At the DFT-r2SCAN level, ZnGaNO in Pca21 (uniaxial [100] strain of -1.5%) shows a reciprocal of the direction-averaged inverse hole effective mass of 0.514 m0, a strain energy per atom of 1.721 meV per atom and an applied uniaxial stress (σ > 0 for tension) of -3.064 GPa.
At the DFT-PBEsol level, Al2TaN3O in Immm shows an electronic density of states near the Fermi level (within about 0.2 eV) of 0.228 states/eV per atom.
At the DFT (LDA) level, Ti3W3Al2C4 in P3m1 (uniaxial [0001] strain of -1.6%) shows a mean atomic volume of 11.7 Å^3/atom.
According to PET-MAD-S 1.6 (machine-learned potential), Hf3Pd2Al3 in P-62m has a bulk elastic modulus of 126 GPa.
At the r2SCAN+D3(BJ) level, FeTeCl7 in P1 (under 2 GPa pressure) (remark: doubtful) shows a reciprocal of the direction-averaged inverse hole effective mass of 1.997 m0.
At the DFT-PBEsol level, Pd4Ag2AlZn in P4/mmm (remark: without LO-TO splitting) shows an ω_max(Γ) of 301 1/cm.
According to BLYP, IrCu4 in Immm (remark: doubtful: it includes the strain energy of another functional's geometry) has an E_f of 0.13 eV atom⁻¹.
According to DFT (LDA), SnCl3Br in Pmn21 (at 2 GPa) has an average electron effective mass of 0.61 m0.
According to DFT-r2SCAN, scheelite SrWO4 (uniaxial [110] strain of +3%) has a calculated E_gap of 4.78 eV.
At the rev-vdW-DF2 level, EuOBr in P4/nmm (uniaxially strained by +2.4% along [001], zero transverse strain) shows an average nearest-neighbor distance of 2.601 Å, a shortest bond length from Eu to its first coordination sphere of 2.302 Å and a maximum distance from Eu to its first-shell neighbors of 2.302 Å.
According to DFT-r2SCAN, CoIr2Zn in P4mm (remark: doubtful) has a second-order elastic constant C44 of 157.6 GPa, an orbital moment m_orb of the most strongly magnetic element of 0.058 μ_B, a VRH Poisson's ratio of 0.281, an isotropic aggregate V_P of 4.787 km/s, a v_t (polycrystal) of 2.641 km/s and a Debye temperature from elastic wave velocities of 370.8 K.
According to rMS-RPBEl, La3Mg4Lu in P4/mmm has an electronic density of states near the Fermi level (within about 0.2 eV) of 0.956 states/eV per atom.
According to DFT-HSE06, LiBaCoH6 in F-43m has a mean atomic volume of 11.4 Å^3/atom.
At the DFT (LDA) level, rock-salt YSe in Fm-3m shows an electronic density of states near the Fermi level (within about 0.2 eV) of 0.478 states/eV per atom and an average band velocity magnitude at E_F of 8.695 10⁵ m/s.
According to RPA@PBEsol, FePdMg2N in P4/mmm (remark: doubtful: it includes the strain energy of another functional's geometry) has an E_f of -0.37 eV atom⁻¹.
At the DFT-r2SCAN level, LaPt4In in Cmmm shows an E_f of -0.90 eV atom⁻¹.
According to DFT-PBEsol, ordered Ti1.5Hf1.5V in Immm (under 12 GPa pressure) has an electronic density of states near the Fermi level (within about 0.2 eV) of 1.607 states/eV per atom.
According to r2SCAN+rVV10, Ti8Cr in I4/mmm has an E_f of 0.14 eV atom⁻¹.
At the DFT-PBEsol level, Sn4Si2TeSe in P-6m2 shows an E_f of -0.01 eV atom⁻¹.
At the AM05 level, TiHf2S3Se3 in R3 shows a calculated direct gap E_g,dir of 0.703 eV.
At the DFT-r2SCAN level, SnSeO in P31 shows a mean atomic volume of 25.3 Å^3/atom.
According to LAK, YNi4Cd in F-43m has an electronic density of states near the Fermi level (within about 0.2 eV) of 0.624 states/eV per atom.
According to DFT-PBEsol, NaLi2YP2 in P-3m1 has a second-order elastic constant C13 of 22.87 GPa, a second-order elastic constant C33 of 54.07 GPa, a second-order elastic constant C44 of 54.72 GPa, a VRH Poisson's ratio of 0.132, an isotropic aggregate V_P of 6.059 km/s and a v_t (polycrystal) of 3.946 km/s.
At the DFT-r2SCAN level, Ti3TaAl2N2 in P-3m1 (uniaxial [11-20] strain of -0.5%) shows a mean atomic volume of 13.2 Å^3/atom.
At the TM level, A-type Y2O3 in P-3m1 (-2.4% uniaxial strain along [1-100]) shows a reciprocal of the direction-averaged inverse hole effective mass of 0.906 m0.
According to DFT-HSE06, PbAl2O4 in P21/m (in the unit cell of CaAl2O4) has an average nearest-neighbor distance of 1.926 Å and a mean distance between the lead site and the 7 closest atoms of 2.489 Å.
According to DFT-PBEsol, Ga8B4AsPSb10 in Cm has an E_f of 0.13 eV atom⁻¹.
At the DFT-PBEsol level, Ti2Ir2In in P4/mbm shows an electronic density of states near the Fermi level (within about 0.2 eV) of 0.672 states/eV per atom.
According to PET-OMat-S (machine-learned potential), Pt3Ni5Ge3Si5 in Cm has a lowest optical-branch frequency at the BZ center (negative for an imaginary mode) of 75.16 1/cm.
According to TM, MgAg2TeSe4 in Imma (biaxially strained by +1% in the (010) plane) (remark: doubtful: the k-mesh, or the interpolation on it, may be too coarse) has an electronic density of states near the Fermi level (within about 0.4 eV) of 0.306 states/eV per atom.
At the DFT (LDA) level, PbGe9 in I-4m2 (biaxially strained by +1% in the (100) plane) shows an electronic density of states near the Fermi level (within about 0.2 eV) of 0.096 states/eV per atom.
According to DFT-PBEsol, ZnTiF6 in Fm-3m has a VRH Poisson's ratio of 0.335, an isotropic aggregate V_P of 6.631 km/s, a v_t (polycrystal) of 3.304 km/s and a Debye temperature from elastic wave velocities of 451.2 K.